compound, symmetry, functional, remark, formation energy from the elements [eV/atom]
LaNi4Ag, F-43m, r2SCAN, -, -0.15
rhombohedral HfMnH6, "R-3m, #166", RPA@PBEsol, doubtful: it includes the strain energy of another functional's geometry, 0.07
orthorhombic AuSrSi, "Pmma, #51", PET-OMAD-S (machine-learned potential), -, -0.60
rhombohedral SnCuAu2, "R3m, #160", r2SCAN, -, 0.00
monoclinic Al4GaInN6, "Cm, #8", vdW-DF3-opt2, -, -1.12
tetragonal Ni2PdMoGe2, "P4mm, #99", rMS-RPBEl, doubtful: it includes the strain energy of another functional's geometry, -0.29
Ba4BiTaO8, Cmmm, r²SCAN+D3(BJ), -, -2.82
HfLu2Au, P4/mmm, PET-OMat-S (machine-learned potential), -, -0.39
rhombohedral AlCsC2S6, "R-3, #148", PET-OMat-S (machine-learned potential), -, -0.26
rhombohedral Au3LiNa2C6, "R32, #155", WC, doubtful: it includes the strain energy of another functional's geometry, 0.35
In2AlGaSe4, I-42m, rVV10, -, -0.59
trigonal AgRh2Ru3, "P3m1, #156", optB88-vdW, -, 0.15
monoclinic AlGa2Te3, "C2/m, #12", PET-OMat-S+D3(BJ) (machine-learned potential), -, -0.32
orthorhombic Nb2Ta, "Cmmm, #65", PBEsol, -, 0.00
cubic In4Cu, "Pm-3m, #221", HSE06, doubtful: it includes the strain energy of another functional's geometry, 0.12
Zr2CN, Pmmn, PET-MAD-S 1.6 (machine-learned potential), -, -1.58
tetragonal CdBeGeS4, "I-4, #82", r2SCAN, -, -0.75
monoclinic TiMgNa2Te4, "P2/m, #10", r2SCAN, -, -0.97
orthorhombic ordered Zn2Ga0.5Al0.5, "Pmmm, #47", PBEsol, -, 0.03
trigonal Mg2Cs2Si2O7, "P-31m, #162", LAK, -, -2.60
tetragonal AlLiSiSe4, "I-4, #82", r2SCAN, -, -0.93
LaZr2CoIr, Cmcm, HSE06, -, -0.40
tetragonal Al2CaS4, "I422, #97", WC, -, -1.42
rhombohedral Sb4Se3, "R-3m, #166", vdW-DF-cx, doubtful: it includes the strain energy of another functional's geometry, -0.20